First-principles data

Hf2ZrTiO8 (Pm), neutral titanium interstitial, vs. pure elements, 24 atoms/cell by MACE-MPA-0+D3(BJ) (machine-learned potential) -> defect formation enthalpy ΔHf 2.30 eV
HfNbCN (P-6m2), neutral nitrogen interstitial, vs. pure elements, 32 atoms/cell by DFT (PBEsol) -> defect formation enthalpy ΔHf 2.82 eV